DFT results

formula	space group	case	theory	remark	result
In3BNAs3	R3m	-	PBEsol	-	density of states within about 0.2 eV of the Fermi level 0.229 states/eV per atom
CoIrNiSi6	P3m1	-	HSE12s	-	density of states within about 0.2 eV of the Fermi level 0.176 states/eV per atom
Hf2Si	I4/mcm	-	r²SCAN	-	density of states within about 0.2 eV of the Fermi level 0.343 states/eV per atom; shear modulus (Hill average) 109.3 GPa; Young's modulus (Hill average) 262.9 GPa; elastic constant C11 274.4 GPa; elastic constant C12 87.23 GPa; elastic constant C13 79.56 GPa
CV2	P-3m1	[0001] axis strained uniaxially by -1.2%	PBEsol	-	density of states within about 0.2 eV of the Fermi level 0.562 states/eV per atom; mean Fermi velocity 2.195 10⁵ m/s; energy relative to the unstrained cell 2.184 meV/atom; uniaxial stress, positive in tension -5.349 GPa
Co2NiCuAl4	Pmm2	-	WC	-	density of states within about 0.2 eV of the Fermi level 0.387 states/eV per atom
Pb4Rh2Au2CN	I4/mmm	-	r²SCAN	doubtful	density of states within about 0.2 eV of the Fermi level 0.356 states/eV per atom
Co2Pd	P-3m1	-	PBEsol	-	density of states within about 0.2 eV of the Fermi level 0.843 states/eV per atom; mean Fermi velocity 3.817 10⁵ m/s; spin polarisation near the Fermi level -60.22 %; largest spin moment on one atom 1.751 μB
zinc-blende SnGe	-	-	rSCAN	-	density of states within about 0.2 eV of the Fermi level 0.014 states/eV per atom
TiIr2B4	Immm	-	r²SCAN	-	density of states within about 0.2 eV of the Fermi level 0.270 states/eV per atom
MgIrRuFeC	Pmmm	-	r²SCAN+rVV10	not the ground state	density of states within about 0.2 eV of the Fermi level 0.488 states/eV per atom; spin polarisation near the Fermi level -61.33 %; largest spin moment on one atom 2.687 μB
Y2RuNiGe4	Amm2	-	vdW-DF2	-	density of states within about 0.2 eV of the Fermi level 0.637 states/eV per atom
NiAuCu3In	P-6m2	-	HSE06	-	density of states within about 0.2 eV of the Fermi level 0.260 states/eV per atom